DFT results

compound & symmetry & case & method & result \\
\hline
ZrOS & F$\bar{4}$3m, No. 216 & - & GW (G0W0 from LDA) & calculated band gap 1.92 eV \\
BAlN2 & P3m1 & - & HSE06 & calculated band gap 5.50 eV \\
Ba3AlAs3 & Cmce & +1.5% shear strain between [010] and [001] & PBE & hole mass (harmonic mean over directions) 0.819 m_e; energy relative to the unstrained cell 0.455 meV/atom; shear stress 0.280 GPa \\
CdHgSeTe & R3m & +3% biaxial strain in the (0001) plane, other dimensions held & PBE & energy relative to the unstrained cell 15.15 meV/atom; mean in-plane stress, positive in tension 2.373 GPa \\